First-principles data

formula & space group & case & method & remark & result \\
\hline
gaseous AlMe2(OPh) & - & name: dimethyl(phenoxo)aluminium & CCSD(T)//ωB97X-D3(BJ) & not checked against measurements & VIE 8.38 eV; first adiabatic ionization energy 7.95 eV; electron affinity (adiabatic) 0.29 eV; first VDE of the corresponding monoanion 1.23 eV \\
amorphous phase of In-Ga-Zn-O with 1:1:2 cation stoichiometry & - & Zn atom (bonded to 4 O; 2.86 Å from the defect) at an O vacancy (charge +2; the missing O was bonded to 4 Zn; nearest metals Zn at 1.9 Å, Zn at 2.2 Å, Zn at 2.4 Å, Zn at 2.7 Å and Zn at 2.9 Å) & r2SCAN & not checked against measurements; a learned potential made the glass; without the cell's charged background, about 0.2 eV higher per unit of positive charge; with the core hole its sign may differ & ΔE$_{B}$(Zn 1s, initial state) with respect to the pristine-film Zn average 0.33 eV; ΔE$_{B}$(Zn 1s, initial state) with respect to the same site in the defect-free cell 0.06 eV \\
[Ba(C$_{2}$H$_{7}$O$_{7}$P$_{2}$)(H$_{2}$O)$_{6}$]+ in water & - & dodecahedral, singlet, ligand bound by 2 phosphoryl O, protonated at alcohol O and phosphoryl O ×3; ligand, in any protonation state: 1-hydroxyethane-1,1-diphosphonate & B3LYP-D4/C-PCM with no outer waters & - & length of the O–H bond to the most positive H atom 0.974 Å; ZPVE 672.3 kJ/mol; ligancy of Ba 8 \\
amorphous In-Ga oxide (In:Ga = 1:1) & - & O atom (neighbours Ga at 1.84 Å (which has 4 O), Ga at 1.84 Å (4 O), In at 2.16 Å (6 O); 3.86 Å from the defect) at an O vacancy (charge 0; the missing O was bonded to 1 In and 2 Ga; nearest metals Ga at 1.4 Å, In at 1.9 Å, Ga at 2.2 Å, In at 3.6 Å and Ga at 3.7 Å) & LAK on r2SCAN geometries & such values missed their lab check; a learned potential made the glass; the sign means little, as η is near 1 & ¹⁷O NMR quadrupolar coupling parameter C_Q 4.21 MHz; EFG asymmetry parameter η 0.93 \\
α-Al$_{2}$O$_{3}$ & R$\bar{3}$c & Cl atom occupying an O lattice site complexed with a Zr atom occupying an Al lattice site, charge +1, spin 1/2, about C1 symmetry, nucleus: Zr with 5 O at 2.01 to 2.27 Å and 1 Cl at 2.39 Å, part of the defect and with the most spin & HSE06 & hardly checked against measurements for such a metal; much of the isotropic part may be the PAW potential's error; the isotropic part is numerically unsure by about 3 MHz; the orbital term is left out, and may be large; the isotropic part lacks core polarization & A(⁹¹Zr) principal value (smallest in magnitude) 81.5 MHz; ⁹¹Zr principal hyperfine coupling constant of intermediate magnitude 109 MHz; A(⁹¹Zr) principal value (largest in magnitude) 168 MHz \\
transformation of surface-bound Hf(NH$_{3}$)I$_{4}$ into surface-bound Hf(NH$_{2}$)(HI)I$_{3}$ on the hafnium/nitrogen-terminated (100) face of HfN & - & - & harmonic transition-state theory on r2SCAN+rVV10//rev-vdW-DF2 & the same calculation in rev-vdW-DF2 missed its lab check on barriers & log10 k$_{fwd}$ (s⁻¹) at 200 °C -3.9; log10 k$_{fwd}$ (s⁻¹) at 300 °C -1.2; log10 k$_{fwd}$ (s⁻¹) at 400 °C 0.8; log₁₀ of the backward rate constant k$_{b}$ (s⁻¹) at 300 °C 10.1 \\
amorphous phase of In-Ga-Zn-O with 5:1:6 cation stoichiometry & - & O atom (of a hydroxyl; neighbours Zn at 2.03 Å (which has 4 O), In at 2.28 Å (5 O), In at 2.28 Å (5 O); H at 0.986 Å; 0.99 Å from the defect) at an O vacancy holding two H (charge 0; as one H on metal and a hydroxyl; the missing O was bonded to 2 In and 1 Ga; nearest metals Ga at 1.9 Å, In at 2.3 Å, In at 2.5 Å, Zn at 3.2 Å and Zn at 3.8 Å) & HSE06 on r2SCAN geometries & such values missed their lab check; a learned potential made the glass; it may ionize in a larger cell & ¹⁷O NMR quadrupolar coupling parameter C_Q -4.91 MHz; EFG asymmetry parameter η 0.20 \\
Ru & P6$_{3}$/mmc & Cu-Cl pair (Cu on Ru's site and Cl off-centre on a vacant Ru site), 96-atom host supercell & RPBE on rescaled r2SCAN geometries & the same calculation in r2SCAN missed its lab check on indium's pairs in Cu and Ag; may include binding to the vacancy beside Cl & maximum binding energy among the configurations examined (attraction positive) 0.360 eV \\
Zr(N(CH3)2)3Cp adsorbed on Al-terminated D023-ZrAl3(110) & - & - & rev-vdW-DF2 & this method missed its lab check & ΔE$_{f}$ (reference: Zr(N(CH$_{3}$)$_{2}$)3Cp gas) -1.64 eV; ΔE$_{form}$ (ref. Zr(s), CH$_{4}$(g), NH$_{3}$(g), H$_{2}$(g)) 7.50 eV \\
α-cristobalite SiO$_{2}$(101) surface with 4.9 NH$_{2}$/nm² & - & reaction N-H* + SiH(NMe2)3 → N-SiH(NMe2)2* + HNMe2 (first ligand exchange), simulation cell of area 1.63 nm² & rev-vdW-DF2//r2SCAN+rVV10 & not checked against measurements; the surface is metastable, as it has a lower form & adsorption energy E$_{ads}$ of the reactant (negative = exothermic) -0.77 eV; reaction energy from separated reactants to separated products -0.29 eV; ΔE from infinitely separated reactants to infinitely separated products for the best of the sites tested -0.44 eV; ΔE$_{rxn}$ from separated reactants to products still adsorbed on the surface -0.74 eV; desorption energy of the gas-phase product 0.44 eV \\
HfZrO$_{4}$ & P$\bar{1}$ & Co interstitial defect, ordered alloy & DD-RSH-CAM & a lower state may be missing; less sure for a partly filled d or f shell; an unsure finite-size correction; the carriers may be the host's own; a charge may not be stable; this method missed its lab check & transition level (5+/3+) above E$_{v}$ 0.49 eV; transition level (5+/3+) below E$_{c}$ 6.04 eV \\
gas-phase dissociative ionization e⁻ + SnCl(NMe2)2 → SnCl(NMe2) + NMe2⁺ (rearranged) + 2 e⁻ & - & - & PBE0-D3(BJ)//ωB97X-D3(BJ) & not checked against measurements & thermochemical reaction threshold ΔE(0 K) 6.59 eV \\
amorphous In$_{2}$O$_{3}$ & - & O atom (bonded to 3 In; 3.18 Å from the defect) at an O vacancy with one H 3.3 Å away (charge -1; as H on metal; the missing O was bonded to 3 In; the metals nearest to the vacant site are In at 1.4 Å, In at 1.9 Å, In at 2.3 Å, In at 3.1 Å and In at 3.8 Å) & HSE06 on r2SCAN geometries & such values missed their lab check; a learned potential made the glass; metals trap two of the electrons, and in HSE06 such forms are almost never as stable as charge +1 & ¹⁷O NMR quadrupolar coupling parameter C_Q 4.75 MHz \\
Al & Fm$\bar{3}$m & randomly placed W atoms on Al sites, defect-to-lattice-site ratio 2.9:100, frozen ions, orientationally averaged & LDA + Kubo-Greenwood on PBEsol geometries & - & ρ$_{0}$ 19.7 μΩ·cm; concentration-normalised residual resistivity of the defects 6.8 μΩ cm per % of sites \\
V_O–2H complex near the Al$_{2}$O$_{3}$/Ga-terminated GaAs(001) interface & - & 0.1 Å into the amorphous Al2O3 from interface 1, the upper cation-terminated (001) face of GaAs against Al2O3 & HISS & one site in one model; not checked against measurements & binding energy of 2 H relative to free atoms (positive = bound), in charge state -1 before and after 4.81 eV \\
monoclinic ZrO$_{2}$ of space group P21/c doped with Ta at a 6.25% cation-site fraction and N at a 3.12% anion-site fraction & - & fully relaxed Zr$_{30}$Ta$_{2}$O$_{62}$N$_{2}$ supercell, one special quasi-random structure & r2SCAN+rVV10 & not checked against measurements & energy relative to the polar orthorhombic Pca2_1 phase -40.5 meV per formula unit \\
Ni2Al3 & P-3m1 & Li migration by the vacancy mechanism, on Al's site, paired with a vacancy of Al & RPBE on r2SCAN geometries & the same calculation in r2SCAN missed its lab check; an upper bound & activation energy of diffusion at a fixed vacancy concentration 0.69 eV \\
β-Ga2O3 & C2/m & Sb on Ga's site, charge +1, spin 1/2, on the Ga site with 6 O at a mean 2.00 Å, about Cs symmetry, nucleus: Sb with 6 O at 2.05 to 2.17 Å, part of the defect and with the most spin & PBEsol on HSE06 geometries & this charge is never the stable one; the isotropic part lacks core polarization; in a test radical the isotropic part was over 25% off the all-electron value & ¹²¹Sb isotropic hyperfine parameter a 13055 MHz; ¹²¹Sb dipolar hyperfine coupling T (A∥ = a$_{iso}$ + 2T) 5.36 MHz \\
GaAlSb2 & P-4m2 & interstitial P, an ordered alloy & HSE06 & - & minimum P–Ga interatomic distance in charge state +1 2.28 Å; minimum P–Ga interatomic distance in charge state -1 2.31 Å \\
surface reaction SiI$_{3}$_ads → SiI$_{2}$_ads + I_ads on Ti$_{5}$Si$_{3}$(0001), Si/Ti termination & - & - & r2SCAN+rVV10//rev-vdW-DF2 & not checked against measurements; run without spin, with rev-vdW-DF2's change with spin added; the program warned about an electronic state & Δ$_{r}$E for separately adsorbed species -1.51 eV \\
HfC & Fm$\bar{3}$m & vacancy-mediated Os diffusion, Hf-site substitutional–vacancy pair, vacancy also on the Hf site & RPBE on r2SCAN geometries & not checked against measurements & vacancy–solute binding energy, positive for attraction 1.42 eV \\
Zn$_{4}$SeS$_{3}$ & P$\bar{4}$3m & Mn atom occupying a Zn lattice site, ordered alloy, under the most favorable growth conditions for the defect, Δμ_Mn = -2.07 eV and Δμ_Zn = -1.65 eV relative to the elemental phases & r2SCAN with HSE06 band edges & not converged with the cell's size; not checked against measurements & formation energy (charge +1, Fermi level at VBM) 0.03 eV \\
bare, unpassivated (111) Cu$_{2}$O & - & Ga atom (in C2H6Ga; bonded to 2 C, and to 2 O of the surface) of reacted GaMe3 (split into C2H6Ga (on O) and CH3O (with O from the slab, with no bond to the surface)), 0.81 nm⁻² coverage & r2SCAN ΔSCF on r2SCAN+rVV10 geometries & its lab check passed, but had no case like this; another termination may be more stable; the surface is metastable, as it has a lower form; includes a rearrangement of the slab; its calibration, in a metal, may not carry over; other products may be lower & E$_{B}$(Ga 2p3/2) (adsorbate-free surface E$_{vac}$ = 0, calibrated to one experimental line) 1121.98 eV \\
Si-terminated ZrSi$_{2}$(021) with subsurface interstitial F & - & axes c < a < b, the most weakly bound atom of an adsorbed layer of 9.8 F atoms/nm² (6 per cell), with the others left on the surface, most stable site 2.58 to 5.16 Å deep & rev-vdW-DF2 & this method missed its lab check on pure metals & energy relative to the F adatom 2.84 eV \\